{"compound": "SrCu2S2", "space_group": "I41/amd", "system": "(100) surface", "method": "r²SCAN", "remark": "may be polar", "surface energy [J/m2]": 0.61}